Relaxed structures from a DFT study of B on C's site next to Sc on Si's site in SiC (P63mc)

They can include metastable forms and reference structures, such as a clean host or a free molecule. Learned potentials proposed many of the starting structures, and made any amorphous part.

A periodic cell (BC199ScSi199, charge -2), relaxed in HSE06:
400
Lattice="15.3638 0 0 -7.6819 13.3055 0 0 0 20.1123" pbc="T T T"
Si -1.536 2.662 -0.002
Si 1.536 2.662 -0.002
Si -3.072 5.323 0
Si 0 5.323 -0.001
Si 3.072 5.323 0
Si -4.608 7.983 -0.002
Si -1.536 7.983 -0.001
Si 1.536 7.983 -0.001
Si 4.608 7.983 -0.002
Si -3.072 10.644 -0.002
Si 0 10.643 0
Si 3.072 10.644 -0.002
C 0 0 1.883
C 3.071 -0.001 1.88
C 6.146 0.001 1.884
C 9.218 0.001 1.884
C 12.293 -0.001 1.88
C -1.535 2.662 1.883
C 1.535 2.662 1.883
C 4.61 2.661 1.884
C 7.682 2.661 1.883
C 10.754 2.661 1.884
C -3.072 5.323 1.885
C 0 5.323 1.885
C 3.072 5.323 1.885
C 6.146 5.322 1.884
C 9.218 5.322 1.884
C -4.608 7.984 1.883
C -1.536 7.983 1.885
C 1.536 7.983 1.885
C 4.608 7.984 1.883
C 7.682 7.985 1.88
C -6.146 10.645 1.883
C -3.073 10.643 1.883
C 0 10.643 1.885
C 3.073 10.643 1.883
C 6.146 10.645 1.883
Si 0 1.774 2.513
Si 3.072 1.773 2.51
Si 6.149 1.776 2.518
Si 9.215 1.776 2.518
Si 12.292 1.773 2.51
Si -1.536 4.435 2.515
Si 1.537 4.435 2.515
Si 4.609 4.435 2.513
Si 7.682 4.432 2.518
Si 10.755 4.435 2.513
Si -3.073 7.096 2.515
Si 0 7.096 2.516
Si 3.073 7.096 2.515
Si 6.146 7.098 2.51
Si 9.218 7.098 2.51
Si -4.609 9.758 2.513
Si -1.536 9.758 2.515
Si 1.536 9.758 2.515
Si 4.61 9.758 2.513
Si 7.682 9.758 2.513
Si -6.146 12.419 2.513
Si -3.074 12.418 2.51
Si 0 12.418 2.513
Si 3.074 12.418 2.51
Si 6.146 12.419 2.513
C 0 1.773 4.402
C 3.068 1.771 4.396
C 6.148 1.776 4.409
C 9.216 1.776 4.409
C 12.296 1.771 4.396
C -1.536 4.435 4.405
C 1.536 4.435 4.405
C 4.608 4.436 4.4
C 7.682 4.433 4.409
C 10.756 4.436 4.4
C -3.073 7.097 4.405
C 0 7.096 4.406
C 3.073 7.097 4.405
C 6.146 7.102 4.396
C 9.218 7.102 4.396
C -4.61 9.758 4.402
C -1.537 9.758 4.405
C 1.537 9.758 4.405
C 4.61 9.758 4.402
C 7.682 9.759 4.403
C -6.147 12.418 4.403
C -3.078 12.416 4.396
C 0 12.417 4.4
C 3.078 12.416 4.396
C 6.147 12.418 4.403
Si 0 0 5.028
Si 3.072 -0.001 5.027
Si 12.292 -0.001 5.027
Si -1.536 2.659 5.027
Si 1.536 2.659 5.027
Si 4.603 2.658 5.021
Si 10.761 2.658 5.021
Si 0 5.321 5.03
Si 3.075 5.321 5.031
Si 6.146 5.33 5.021
Si 9.218 5.33 5.021
Si 12.289 5.321 5.031
Si -4.611 7.985 5.027
Si -1.537 7.984 5.03
Si 1.537 7.984 5.03
Si 4.611 7.985 5.027
Si 7.682 7.985 5.027
Si -6.146 10.645 5.028
Si -3.075 10.645 5.027
Si 0 10.646 5.031
Si 3.075 10.645 5.027
Si 6.146 10.645 5.028
Si -1.543 13.302 5.021
Si 1.543 13.302 5.021
Si 7.682 2.661 5.063
C 0 -0.001 6.912
C -1.532 2.659 6.908
C 1.532 2.659 6.908
C 4.59 2.653 6.888
C 10.774 2.653 6.888
C -3.073 5.322 6.914
C 0 5.322 6.913
C 3.073 5.322 6.914
C 6.143 5.343 6.888
C 9.221 5.343 6.888
C -4.609 7.988 6.908
C -1.537 7.984 6.913
C 1.537 7.984 6.913
C 4.609 7.988 6.908
C 7.682 7.987 6.91
C -6.146 10.645 6.912
C -3.077 10.642 6.908
C 0 10.645 6.914
C 3.077 10.642 6.908
C 6.147 10.645 6.912
C -4.612 13.304 6.91
C -1.553 13.293 6.888
C 1.553 13.293 6.888
C 4.612 13.304 6.91
C 7.682 2.661 6.968
Si 7.682 0.826 7.537
Si 1.536 0.887 7.544
Si 4.611 0.888 7.541
Si 10.753 0.888 7.541
Si 13.828 0.887 7.544
Si 0 3.546 7.544
Si 3.067 3.545 7.549
Si 12.297 3.545 7.549
Si 6.092 3.579 7.537
Si 9.272 3.579 7.537
Si -1.537 6.209 7.546
Si 1.537 6.209 7.546
Si 4.609 6.216 7.549
Si 7.682 6.207 7.541
Si 10.755 6.216 7.549
Si -3.075 8.872 7.544
Si 0 8.871 7.546
Si 3.075 8.872 7.544
Si 6.146 8.871 7.544
Si 9.218 8.871 7.544
Si -4.609 11.531 7.544
Si -1.542 11.528 7.549
Si 1.542 11.528 7.549
Si 4.61 11.531 7.544
Si 7.682 11.532 7.544
C 7.682 0.618 9.344
C 5.913 3.683 9.344
C 9.451 3.683 9.344
C 1.533 0.885 9.435
C 4.61 0.888 9.431
C 10.754 0.888 9.431
C 13.831 0.885 9.435
C 0 3.549 9.432
C 3.021 3.546 9.435
C 12.343 3.546 9.435
C -1.532 6.212 9.434
C 1.532 6.212 9.434
C 7.682 6.208 9.431
C 4.585 6.255 9.435
C 10.779 6.255 9.435
C -3.072 8.87 9.432
C 0 8.865 9.434
C 3.072 8.87 9.432
C 6.146 8.875 9.435
C 9.218 8.875 9.435
C -4.613 11.53 9.435
C -1.564 11.488 9.435
C 1.564 11.488 9.435
C 4.613 11.53 9.435
C 7.682 11.532 9.435
Sc 7.682 2.661 9.878
Si 3.077 0.002 10.057
Si 12.287 0.002 10.057
Si -1.519 2.661 10.059
Si 1.519 2.661 10.059
Si 4.572 2.681 10.055
Si 10.792 2.681 10.055
Si -3.07 5.324 10.053
Si 0 5.322 10.054
Si 3.07 5.324 10.053
Si 6.11 5.344 10.055
Si 9.254 5.344 10.055
Si -4.601 7.998 10.059
Si -1.537 7.984 10.054
Si 1.537 7.984 10.054
Si 4.601 7.998 10.059
Si 7.682 7.979 10.057
Si -6.147 10.645 10.057
Si -3.082 10.63 10.059
Si 0 10.641 10.053
Si 3.082 10.63 10.059
Si 6.147 10.645 10.057
Si -7.682 13.304 10.057
Si -1.537 13.264 10.055
Si 1.538 13.264 10.055
C -1.522 2.658 11.946
C 1.522 2.658 11.946
C 4.565 2.66 11.943
C 10.799 2.66 11.943
C -3.07 5.324 11.942
C 0 5.323 11.942
C 3.07 5.324 11.942
C 6.124 5.361 11.943
C 9.24 5.361 11.943
C -4.605 7.997 11.946
C -1.536 7.983 11.942
C 1.536 7.983 11.942
C 4.605 7.997 11.946
C 7.682 7.99 11.944
C -6.147 10.645 11.944
C -3.082 10.634 11.946
C 0 10.641 11.942
C 3.082 10.634 11.946
C 6.147 10.645 11.944
C -7.682 13.304 11.944
C -4.614 13.303 11.944
C -1.56 13.268 11.943
C 1.56 13.268 11.943
C 4.615 13.303 11.944
B 7.682 2.661 12.047
Si 0 1.774 12.574
Si 3.062 1.777 12.57
Si 6.125 1.762 12.562
Si 9.239 1.762 12.562
Si 12.302 1.777 12.57
Si -1.537 4.434 12.567
Si 1.537 4.434 12.567
Si 4.617 4.431 12.565
Si 10.747 4.431 12.565
Si 7.682 4.46 12.562
Si -3.074 7.096 12.567
Si 0 7.096 12.566
Si 3.074 7.096 12.567
Si 6.137 7.104 12.57
Si 9.227 7.104 12.57
Si -4.61 9.758 12.574
Si -1.537 9.759 12.567
Si 1.537 9.759 12.567
Si 4.61 9.758 12.574
Si 7.682 9.757 12.57
Si -6.145 12.419 12.57
Si -3.076 12.407 12.57
Si 0 12.428 12.565
Si 3.076 12.407 12.57
Si 6.146 12.419 12.57
C 0 1.773 14.468
C 3.063 1.772 14.467
C 6.109 1.753 14.488
C 9.255 1.753 14.488
C 12.301 1.772 14.467
C -1.536 4.435 14.463
C 1.536 4.435 14.463
C 4.612 4.434 14.466
C 10.752 4.434 14.466
C 7.682 4.478 14.488
C -3.073 7.097 14.463
C 0 7.096 14.462
C 3.073 7.097 14.463
C 6.142 7.106 14.467
C 9.222 7.106 14.467
C -4.61 9.758 14.468
C -1.537 9.757 14.463
C 1.537 9.757 14.463
C 4.61 9.758 14.468
C 7.682 9.76 14.465
C -6.147 12.418 14.465
C -3.08 12.411 14.467
C 0 12.422 14.466
C 3.08 12.411 14.467
C 6.147 12.418 14.465
Si 7.682 2.661 15.011
Si 0 -0.001 15.083
Si 3.073 0 15.081
Si 6.138 0.001 15.086
Si 9.226 0.001 15.086
Si 12.291 0 15.081
Si -1.536 2.66 15.083
Si 1.536 2.66 15.083
Si 4.606 2.654 15.086
Si 10.758 2.654 15.086
Si 0 5.322 15.08
Si 3.078 5.319 15.079
Si 6.151 5.329 15.086
Si 9.213 5.329 15.086
Si 12.286 5.319 15.079
Si -4.61 7.984 15.083
Si -1.537 7.984 15.08
Si 1.537 7.984 15.08
Si 4.61 7.984 15.083
Si 7.682 7.983 15.081
Si -6.146 10.645 15.083
Si -3.074 10.645 15.083
Si 3.074 10.645 15.083
Si 6.146 10.645 15.083
Si 0 10.651 15.079
C 7.682 2.661 16.946
C 0 0 16.971
C 3.072 0 16.972
C 12.292 0 16.972
C -1.535 2.663 16.973
C 1.535 2.663 16.973
C 4.603 2.664 16.978
C 10.761 2.664 16.978
C -3.071 5.323 16.971
C 0 5.323 16.97
C 3.071 5.323 16.971
C 6.14 5.326 16.978
C 9.224 5.326 16.978
C -4.607 7.983 16.973
C -1.536 7.983 16.97
C 1.536 7.983 16.97
C 4.607 7.983 16.973
C 7.682 7.984 16.972
C -6.146 10.645 16.971
C -3.072 10.643 16.973
C 0 10.643 16.971
C 3.072 10.643 16.973
C 6.146 10.645 16.971
C -1.537 13.299 16.978
C 1.537 13.299 16.978
Si 1.537 0.888 17.596
Si 4.612 0.889 17.596
Si 7.682 0.893 17.587
Si 10.752 0.889 17.596
Si 13.827 0.888 17.596
Si 0 3.549 17.597
Si 3.074 3.55 17.6
Si 6.151 3.545 17.587
Si 9.213 3.545 17.587
Si 12.29 3.55 17.6
Si -1.537 6.209 17.596
Si 1.537 6.209 17.596
Si 4.608 6.208 17.6
Si 7.682 6.207 17.596
Si 10.756 6.208 17.6
Si -3.072 8.87 17.597
Si 0 8.871 17.596
Si 3.072 8.87 17.597
Si 6.145 8.869 17.596
Si 9.219 8.869 17.596
Si -4.608 11.532 17.596
Si -1.535 11.532 17.6
Si 1.535 11.532 17.6
Si 4.608 11.532 17.596
Si 7.682 11.532 17.597
C 1.536 0.888 19.49
C 4.609 0.887 19.491
C 7.682 0.888 19.487
C 10.755 0.887 19.491
C 13.828 0.888 19.49
C 0 3.55 19.49
C 3.071 3.55 19.494
C 6.147 3.548 19.487
C 9.217 3.548 19.487
C 12.293 3.55 19.494
C -1.536 6.21 19.49
C 1.536 6.21 19.49
C 4.607 6.21 19.494
C 7.682 6.21 19.491
C 10.757 6.21 19.494
C -3.072 8.87 19.49
C 0 8.87 19.49
C 3.072 8.87 19.49
C 6.145 8.871 19.49
C 9.219 8.871 19.49
C -4.609 11.531 19.49
C -1.536 11.53 19.494
C 1.536 11.53 19.494
C 4.609 11.531 19.49
C 7.682 11.532 19.49
Si 0 0.001 20.11
Si 3.073 0 20.108
Si 6.147 0.002 20.109
Si 9.217 0.002 20.109
Si 12.291 0 20.108
Si 4.611 2.662 20.109
Si 7.682 2.661 20.108
Si 10.753 2.662 20.109
Si 6.146 5.32 20.109
Si 9.218 5.32 20.109
Si 7.682 7.983 20.108
Si -6.145 10.644 20.11
Si 6.145 10.644 20.11

A periodic cell (BC199ScSi199), relaxed in DD-r2SCAN (15.1% exact exchange):
400
Lattice="15.3472 0 0 -7.6736 13.291 0 0 0 20.0951" pbc="T T T"
Si 0 0.001 -0.001
Si -1.534 2.66 -0.001
Si 1.533 2.66 -0.001
Si 4.603 2.659 -0.002
Si 10.743 2.659 -0.002
Si -3.069 5.317 0
Si -0.001 5.318 -0.001
Si 3.068 5.317 0
Si 6.138 5.316 -0.001
Si 9.208 5.316 -0.001
Si -4.605 7.974 -0.002
Si -1.535 7.974 -0.001
Si 1.534 7.974 -0.001
Si 4.604 7.974 -0.002
C 0 0.001 1.882
C 3.065 0.001 1.877
C 6.136 0.001 1.881
C 9.21 0.001 1.881
C 12.281 0.001 1.877
C -1.534 2.66 1.882
C 1.533 2.66 1.882
C 4.602 2.659 1.882
C 7.673 2.659 1.881
C 10.744 2.659 1.882
C -3.069 5.318 1.883
C 0 5.318 1.884
C 3.068 5.318 1.883
C 6.138 5.317 1.883
C 9.208 5.317 1.883
C -4.604 7.974 1.881
C -1.535 7.975 1.883
C 1.534 7.975 1.883
C 4.603 7.974 1.881
C 7.673 7.975 1.88
C -6.14 10.633 1.881
C -3.071 10.63 1.878
C 0 10.631 1.88
C 3.07 10.63 1.878
C 6.139 10.633 1.881
Si 0 1.773 2.51
Si 3.067 1.772 2.507
Si 6.139 1.775 2.506
Si 9.208 1.775 2.506
Si 12.28 1.772 2.507
Si -1.535 4.431 2.512
Si 1.534 4.431 2.512
Si 4.602 4.432 2.51
Si 7.673 4.43 2.51
Si 10.744 4.432 2.51
Si -3.07 7.089 2.511
Si 0 7.089 2.512
Si 3.069 7.089 2.511
Si 6.139 7.09 2.508
Si 9.208 7.09 2.508
Si -4.606 9.746 2.508
Si -1.536 9.747 2.508
Si 1.535 9.747 2.508
Si 4.605 9.746 2.508
Si 7.673 9.747 2.509
Si -6.141 12.405 2.508
Si -3.076 12.402 2.498
Si 0 12.403 2.501
Si 3.075 12.402 2.498
Si 6.14 12.405 2.508
C 0 1.772 4.399
C 3.065 1.771 4.395
C 6.138 1.775 4.398
C 9.208 1.775 4.398
C 12.282 1.771 4.395
C -1.535 4.432 4.402
C 1.534 4.432 4.402
C 4.602 4.432 4.399
C 7.673 4.432 4.403
C 10.744 4.432 4.399
C -3.07 7.09 4.402
C 0 7.091 4.402
C 3.069 7.09 4.402
C 6.139 7.092 4.396
C 9.208 7.092 4.396
C -4.607 9.746 4.397
C -1.536 9.748 4.399
C 1.535 9.748 4.399
C 4.606 9.746 4.397
C 7.673 9.747 4.399
C -6.142 12.404 4.398
C -3.083 12.399 4.381
C 0 12.405 4.388
C 3.082 12.399 4.381
C 6.141 12.404 4.398
Si 0 0 5.02
Si 3.063 -0.001 5.015
Si 12.283 -0.001 5.015
Si -1.533 2.659 5.02
Si 1.532 2.659 5.021
Si 4.596 2.657 5.014
Si 7.673 2.663 5.024
Si 10.75 2.657 5.014
Si -3.069 5.318 5.024
Si 0 5.318 5.023
Si 3.069 5.318 5.024
Si 6.136 5.323 5.016
Si 9.21 5.323 5.016
Si -4.606 7.976 5.02
Si -1.536 7.976 5.022
Si 1.535 7.976 5.022
Si 4.605 7.976 5.02
Si 7.673 7.976 5.021
Si -3.075 10.632 5.014
Si 0 10.634 5.014
Si 3.074 10.632 5.014
Si 6.14 10.633 5.02
Si 9.206 10.633 5.02
Si -1.552 13.284 4.982
Si 1.551 13.284 4.982
C -1.568 13.275 6.85
C 1.567 13.275 6.85
C 0 0 6.904
C 3.062 -0.001 6.902
C 12.284 -0.001 6.902
C -1.531 2.659 6.904
C 1.53 2.659 6.904
C 4.589 2.654 6.891
C 7.673 2.668 6.942
C 10.758 2.654 6.891
C -3.069 5.319 6.908
C 0 5.32 6.907
C 3.068 5.319 6.908
C 6.136 5.329 6.891
C 9.21 5.329 6.891
C -4.605 7.979 6.904
C -1.535 7.979 6.907
C 1.534 7.979 6.907
C 4.604 7.979 6.904
C 7.673 7.977 6.905
C -3.077 10.632 6.9
C -0.001 10.638 6.903
C 3.076 10.632 6.9
C 6.14 10.633 6.905
C 9.206 10.633 6.905
Si 7.673 0.841 7.39
Si 1.529 0.888 7.534
Si 4.593 0.887 7.525
Si 10.753 0.887 7.525
Si 13.817 0.888 7.534
Si 0 3.547 7.536
Si 3.059 3.546 7.538
Si 12.287 3.546 7.538
Si 6.092 3.571 7.532
Si 9.255 3.571 7.532
Si -1.535 6.206 7.536
Si 1.534 6.206 7.536
Si 4.602 6.21 7.538
Si 7.673 6.203 7.533
Si 10.744 6.21 7.538
Si -3.072 8.863 7.532
Si 0 8.864 7.534
Si 3.071 8.863 7.532
Si 6.139 8.862 7.535
Si 9.207 8.862 7.535
Si -4.61 11.52 7.532
Si -1.545 11.518 7.512
Si 1.544 11.518 7.512
Si 4.609 11.52 7.532
Si 7.673 11.52 7.534
B 7.673 0.345 9.293
C 1.519 0.891 9.426
C 4.552 0.899 9.426
C 10.794 0.899 9.425
C 13.827 0.891 9.425
C 0 3.553 9.425
C 3.028 3.552 9.427
C 5.98 3.631 9.367
C 9.367 3.631 9.367
C 12.318 3.552 9.427
C -1.531 6.214 9.426
C 1.53 6.214 9.426
C 4.589 6.234 9.427
C 7.673 6.202 9.422
C 10.757 6.234 9.427
C -3.066 8.873 9.424
C -0.001 8.87 9.425
C 3.065 8.873 9.424
C 6.139 8.865 9.426
C 9.207 8.865 9.426
C -4.612 11.524 9.426
C -1.539 11.511 9.412
C 1.537 11.511 9.412
C 4.611 11.524 9.426
C 7.673 11.521 9.426
Sc 7.673 2.487 9.875
Si 0 0 10.05
Si 4.564 2.686 10.047
Si 10.782 2.686 10.047
Si -3.064 5.327 10.046
Si 0 5.324 10.047
Si 3.063 5.327 10.046
Si 6.121 5.326 10.042
Si 9.225 5.326 10.042
Si -4.602 7.987 10.05
Si -1.535 7.981 10.048
Si 1.534 7.982 10.048
Si 4.601 7.987 10.05
Si 7.673 7.972 10.046
Si 6.144 10.632 10.049
Si 9.202 10.632 10.049
Si 3.035 0.004 10.053
Si 12.311 0.004 10.053
Si -1.519 2.664 10.051
Si 1.518 2.664 10.051
Si -3.091 10.631 10.054
Si -0.001 10.633 10.052
Si 3.09 10.631 10.054
Si -1.68 13.261 10.138
Si 1.679 13.262 10.138
C -0.001 0 11.934
C 3.06 0 11.939
C 12.287 0 11.939
C -1.531 2.659 11.935
C 1.53 2.659 11.935
C 4.596 2.659 11.936
C 10.75 2.659 11.936
C -3.068 5.32 11.931
C -0.001 5.321 11.931
C 3.067 5.32 11.931
C 6.137 5.314 11.93
C 9.209 5.314 11.93
C -4.606 7.977 11.933
C -1.535 7.981 11.931
C 1.534 7.981 11.931
C 4.604 7.977 11.933
C 7.673 7.973 11.931
C -3.075 10.636 11.936
C -0.001 10.641 11.931
C 3.074 10.636 11.936
C 6.14 10.633 11.934
C 9.206 10.633 11.934
C 7.673 2.637 12.034
C -1.568 13.283 11.989
C 1.567 13.283 11.989
Si -0.001 1.773 12.566
Si 3.065 1.776 12.566
Si 6.138 1.784 12.589
Si 9.208 1.784 12.589
Si 12.281 1.776 12.566
Si -1.535 4.433 12.56
Si 1.534 4.433 12.56
Si 4.604 4.432 12.56
Si 7.673 4.409 12.556
Si 10.742 4.432 12.56
Si -3.071 7.09 12.56
Si -0.001 7.092 12.56
Si 3.07 7.09 12.56
Si 6.14 7.082 12.559
Si 9.207 7.082 12.559
Si -4.61 9.744 12.565
Si 4.608 9.744 12.565
Si 7.673 9.743 12.561
Si -1.538 9.75 12.563
Si 1.536 9.75 12.563
Si -6.145 12.404 12.566
Si -3.093 12.399 12.595
Si -0.001 12.409 12.573
Si 3.092 12.399 12.595
Si 6.144 12.404 12.566
C -0.001 7.091 14.45
C -0.001 1.772 14.455
C 3.065 1.771 14.456
C 6.125 1.768 14.477
C 9.221 1.768 14.477
C 12.281 1.772 14.456
C -1.535 4.432 14.451
C 1.534 4.432 14.451
C 4.603 4.43 14.453
C 7.673 4.439 14.459
C 10.743 4.431 14.453
C -3.069 7.09 14.45
C 3.068 7.09 14.45
C 6.138 7.089 14.45
C 9.208 7.089 14.45
C -4.606 9.746 14.454
C 4.605 9.746 14.454
C 7.673 9.745 14.451
C -1.536 9.75 14.452
C 1.535 9.75 14.452
C -6.142 12.404 14.455
C -3.081 12.4 14.473
C -0.001 12.408 14.46
C 3.08 12.4 14.473
C 6.141 12.404 14.455
Si -0.001 0.001 15.075
Si 3.062 0.001 15.082
Si 6.132 0 15.083
Si 9.214 0 15.083
Si 12.284 0.001 15.082
Si -1.534 2.66 15.074
Si 1.533 2.66 15.074
Si 4.599 2.659 15.081
Si 7.673 2.66 15.07
Si 10.747 2.659 15.081
Si -3.071 5.317 15.071
Si -0.001 5.318 15.071
Si 3.07 5.317 15.071
Si 6.14 5.316 15.073
Si 9.206 5.316 15.073
Si -1.536 7.976 15.071
Si 1.535 7.976 15.071
Si 4.605 7.973 15.071
Si 7.673 7.972 15.071
Si 10.741 7.973 15.071
Si -3.074 10.629 15.081
Si -0.001 10.635 15.075
Si 3.073 10.629 15.081
Si 6.14 10.632 15.074
Si 9.206 10.632 15.074
C -0.001 0.001 16.958
C 3.066 0.001 16.962
C 12.28 0.001 16.962
C -1.534 2.66 16.958
C 1.533 2.66 16.958
C 4.6 2.66 16.963
C 7.673 2.659 16.959
C 10.746 2.66 16.963
C -3.069 5.318 16.956
C -0.001 5.318 16.955
C 3.068 5.318 16.956
C 6.137 5.317 16.958
C 9.209 5.317 16.958
C -4.605 7.974 16.956
C -1.535 7.975 16.955
C 1.534 7.975 16.955
C 4.604 7.974 16.956
C 7.673 7.974 16.955
C -6.14 10.632 16.957
C -3.071 10.63 16.961
C -0.001 10.632 16.958
C 3.07 10.63 16.961
C 6.139 10.632 16.957
C -1.536 13.289 16.964
C 1.535 13.289 16.964
Si 1.532 0.888 17.586
Si 4.602 0.888 17.587
Si 7.673 0.887 17.586
Si 10.744 0.888 17.587
Si 13.814 0.888 17.586
Si -0.001 3.546 17.584
Si 3.067 3.546 17.587
Si 6.138 3.545 17.585
Si 9.208 3.545 17.585
Si 12.279 3.546 17.587
Si -1.535 6.203 17.583
Si 1.534 6.203 17.583
Si 4.604 6.202 17.584
Si 7.673 6.201 17.584
Si 10.742 6.202 17.584
Si -3.07 8.858 17.585
Si -0.001 8.86 17.584
Si 3.069 8.858 17.585
Si 6.139 8.859 17.583
Si 9.208 8.859 17.583
Si -4.606 11.518 17.585
Si -1.536 11.518 17.587
Si 1.535 11.518 17.587
Si 4.605 11.518 17.585
Si 7.673 11.519 17.584
C 1.533 0.888 19.474
C 4.602 0.887 19.475
C 7.673 0.886 19.475
C 10.744 0.887 19.475
C 13.814 0.888 19.474
C 0 3.546 19.474
C 3.067 3.546 19.476
C 6.138 3.545 19.475
C 9.208 3.545 19.475
C 12.279 3.546 19.476
C -1.535 6.203 19.474
C 1.534 6.203 19.474
C 4.603 6.202 19.475
C 7.673 6.202 19.474
C 10.743 6.202 19.475
C -3.07 8.859 19.473
C -0.001 8.86 19.473
C 3.069 8.859 19.473
C 6.138 8.86 19.473
C 9.208 8.86 19.473
C -4.605 11.519 19.474
C -1.535 11.518 19.476
C 1.534 11.518 19.475
C 4.604 11.519 19.474
C 7.673 11.519 19.474
Si 3.067 0.001 20.091
Si 6.138 0.001 20.092
Si 9.209 0.001 20.092
Si 12.279 0.001 20.091
Si 7.673 2.659 20.092
Si 7.673 7.974 20.092
Si -6.14 10.632 20.093
Si -3.071 10.631 20.091
Si 0 10.631 20.093
Si 3.07 10.631 20.091
Si 6.139 10.632 20.093
